SCAN gives PbTaTe3 (P63/mmc) an average DOS within approximately ±0.2 eV of the Fermi level of 0.561 states/eV per atom.